Within r²SCAN, ScAg4Sn (#191) is found to have an unscreened Drude plasma energy of 4.49 eV, a minimum Drude plasma frequency over polarization directions of 4.03 eV, an energy of the lowest plasmon mode of 9.81 eV, a plasmonic quality factor −ε_1/ε_2 at 633 nm of 0.46, a solar absorptance at zero transmittance of 37 % and a T_vis of a 10 nm film of 28 %.

Within r²SCAN, HfTa8Nb2 (C2/m) is found to have an unscreened Drude plasma energy of 6.10 eV, a minimum Drude plasma frequency over polarization directions of 5.31 eV, an energy of the lowest plasmon mode of 21.25 eV, a plasmonic quality factor −ε_1/ε_2 at 633 nm of 0.71, a solar absorptance at zero transmittance of 32 % and a T_vis of a 10 nm film of 42 %.

Y4AgSeS2 (#10) was studied in r²SCAN, where its unscreened Drude plasma energy equals 3.22 eV, its minimum Drude plasma frequency over polarization directions equals 2.94 eV, its energy of the lowest plasmon mode equals 12.77 eV, its plasmonic quality factor −ε_1/ε_2 at 633 nm equals 0.23, its solar absorptance at zero transmittance equals 47 % and its T_vis of a 10 nm film equals 43 %.

Within r²SCAN, RhGe2 (#12) is found to have an unscreened Drude plasma energy of 3.79 eV, a minimum Drude plasma frequency over polarization directions of 2.74 eV, an energy of the lowest plasmon mode of 19.32 eV, a solar absorptance at zero transmittance of 47 %, a T_vis of a 10 nm film of 18 % and a bandwidth of hyperbolic dispersion of 0.03 eV.

Zr4C2Bi (#166) was studied in r²SCAN, where its unscreened Drude plasma energy equals 3.98 eV, its minimum Drude plasma frequency over polarization directions equals 2.06 eV, its energy of the lowest plasmon mode equals 16.26 eV, its plasmonic quality factor −ε_1/ε_2 at 633 nm equals 0.22, its solar absorptance at zero transmittance equals 43 % and its T_vis of a 10 nm film equals 38 %.

Within r²SCAN, Sc4Ru3Rh (#139) is found to have an unscreened Drude plasma energy of 6.61 eV, a minimum Drude plasma frequency over polarization directions of 6.35 eV, an energy of the lowest plasmon mode of 11.07 eV, a solar absorptance at zero transmittance of 41 %, a T_vis of a 10 nm film of 36 % and a bandwidth of hyperbolic dispersion of 0.00 eV.

Ba2Ni2Ga (#15) was studied in r²SCAN, where its unscreened Drude plasma energy equals 2.48 eV, its minimum Drude plasma frequency over polarization directions equals 1.68 eV, its energy of the lowest plasmon mode equals 9.70 eV, its plasmonic quality factor −ε_1/ε_2 at 633 nm equals 0.14, its solar absorptance at zero transmittance equals 44 % and its T_vis of a 10 nm film equals 31 %.

LaCuGa11 (#12) was studied in r²SCAN, where its unscreened Drude plasma energy equals 5.92 eV, its minimum Drude plasma frequency over polarization directions equals 5.27 eV, its energy of the lowest plasmon mode equals 13.36 eV, its plasmonic quality factor −ε_1/ε_2 at 633 nm equals 1.0, its solar absorptance at zero transmittance equals 19 % and its T_vis of a 10 nm film equals 10 %.

Within r²SCAN, LaCu2InSn (#129) is found to have an unscreened Drude plasma energy of 4.88 eV, a minimum Drude plasma frequency over polarization directions of 4.33 eV, an energy of the lowest plasmon mode of 12.76 eV, a solar absorptance at zero transmittance of 43 %, a T_vis of a 10 nm film of 30 % and a bandwidth of hyperbolic dispersion of 0.00 eV.

Y4CuPSe2 (#10) was studied in r²SCAN, where its unscreened Drude plasma energy equals 2.63 eV, its minimum Drude plasma frequency over polarization directions equals 2.20 eV, its energy of the lowest plasmon mode equals 15.85 eV, its solar absorptance at zero transmittance equals 57 %, its T_vis of a 10 nm film equals 59 % and its bandwidth of hyperbolic dispersion equals 0.00 eV.

Within r²SCAN, Zr3Pt3ZnIn2 (#38) is found to have an unscreened Drude plasma energy of 3.08 eV, a minimum Drude plasma frequency over polarization directions of 1.06 eV, an energy of the lowest plasmon mode of 13.14 eV, a solar absorptance at zero transmittance of 46 %, a T_vis of a 10 nm film of 17 % and a bandwidth of hyperbolic dispersion of 0.45 eV.

Within r²SCAN, YCu4P3 (P4/mmm) is found to have an unscreened Drude plasma energy of 3.33 eV, a minimum Drude plasma frequency over polarization directions of 3.01 eV, an energy of the lowest plasmon mode of 18.19 eV, a solar absorptance at zero transmittance of 51 %, a T_vis of a 10 nm film of 26 % and a bandwidth of hyperbolic dispersion of 0.00 eV.

Within r²SCAN, SrAuZnSn2 (#119) is found to have an unscreened Drude plasma energy of 4.83 eV, a minimum Drude plasma frequency over polarization directions of 4.02 eV, an energy of the lowest plasmon mode of 12.09 eV, a solar absorptance at zero transmittance of 43 %, a T_vis of a 10 nm film of 18 % and a bandwidth of hyperbolic dispersion of 0.00 eV.

Within r²SCAN, MgPtIn4 (Cmcm) is found to have an unscreened Drude plasma energy of 4.90 eV, a minimum Drude plasma frequency over polarization directions of 4.04 eV, an energy of the lowest plasmon mode of 12.26 eV, a plasmonic quality factor −ε_1/ε_2 at 633 nm of 0.51, a solar absorptance at zero transmittance of 27 % and a T_vis of a 10 nm film of 14 %.

Within r²SCAN, Mg4SnBi (#12) is found to have an unscreened Drude plasma energy of 4.44 eV, a minimum Drude plasma frequency over polarization directions of 3.28 eV, an energy of the lowest plasmon mode of 11.63 eV, a solar absorptance at zero transmittance of 52 %, a T_vis of a 10 nm film of 29 % and a bandwidth of hyperbolic dispersion of 0.16 eV.

Within r²SCAN, NbMo2B4 (#71) is found to have an unscreened Drude plasma energy of 6.06 eV, a minimum Drude plasma frequency over polarization directions of 5.55 eV, an energy of the lowest plasmon mode of 23.96 eV, a plasmonic quality factor −ε_1/ε_2 at 633 nm of 0.72, a solar absorptance at zero transmittance of 32 % and a T_vis of a 10 nm film of 24 %.

Within r²SCAN, Sr3MgIn2 (Cmmm) is found to have an unscreened Drude plasma energy of 4.75 eV, a minimum Drude plasma frequency over polarization directions of 4.52 eV, an energy of the lowest plasmon mode of 9.91 eV, a plasmonic quality factor −ε_1/ε_2 at 633 nm of 0.45, a solar absorptance at zero transmittance of 37 % and a T_vis of a 10 nm film of 34 %.

thorium dodecaboride (ThB12) (#225) was studied in r²SCAN, where its unscreened Drude plasma energy equals 5.83 eV, its energy of the lowest plasmon mode equals 1.63 eV, its energy width of the transparent range above the plasmon equals 0.00 eV, its solar absorptance at zero transmittance equals 48 %, its T_vis of a 10 nm film equals 31 % and its absorptive part ε_2 of the interband dielectric function averaged from 800 to 2500 nm equals 6.6.

MnFeZnN (#160) was studied in r²SCAN, where its unscreened Drude plasma energy equals 2.81 eV, its energy of the lowest plasmon mode equals 12.23 eV, its plasmonic quality factor −ε_1/ε_2 at 633 nm equals 0.02, its solar absorptance at zero transmittance equals 44 %, its T_vis of a 10 nm film equals 27 % and its absorptive part ε_2 of the interband dielectric function averaged from 800 to 2500 nm equals 39.

Ir2MoSi (#123) was studied in r²SCAN, where its unscreened Drude plasma energy equals 3.72 eV, its minimum Drude plasma frequency over polarization directions equals 3.55 eV, its solar absorptance at zero transmittance equals 44 %, its T_vis of a 10 nm film equals 16 %, its bandwidth of hyperbolic dispersion equals 0.00 eV and its absorptive part ε_2 of the interband dielectric function averaged from 800 to 2500 nm equals 33.

Within r²SCAN, Mg3Cu2Ga (Fd-3m) is found to have an unscreened Drude plasma energy of 3.22 eV, an energy of the lowest plasmon mode of 12.86 eV, a plasmonic quality factor −ε_1/ε_2 at 633 nm of 0.94, a solar absorptance at zero transmittance of 25 %, a T_vis of a 10 nm film of 16 % and an absorptive part ε_2 of the interband dielectric function averaged from 800 to 2500 nm of 82.

Within r²SCAN, CuAg4 (C2/m) is found to have an unscreened Drude plasma energy of 8.56 eV, a minimum Drude plasma frequency over polarization directions of 8.37 eV, a plasmonic quality factor −ε_1/ε_2 at 633 nm of 7.7, a solar absorptance at zero transmittance of 12 %, a T_vis of a 10 nm film of 57 % and a bandwidth of hyperbolic dispersion of 0.00 eV.

ZrMnAu4 (P4/mmm) was studied in r²SCAN, where its unscreened Drude plasma energy equals 4.36 eV, its minimum Drude plasma frequency over polarization directions equals 4.21 eV, its energy of the lowest plasmon mode equals 11.06 eV, its solar absorptance at zero transmittance equals 47 %, its T_vis of a 10 nm film equals 28 % and its bandwidth of hyperbolic dispersion equals 0.00 eV.

AuAlSn (#129) was studied in r²SCAN, where its unscreened Drude plasma energy equals 8.03 eV, its minimum Drude plasma frequency over polarization directions equals 6.05 eV, its energy of the lowest plasmon mode equals 14.80 eV, its plasmonic quality factor −ε_1/ε_2 at 633 nm equals 0.74, its solar absorptance at zero transmittance equals 23 % and its T_vis of a 10 nm film equals 14 %.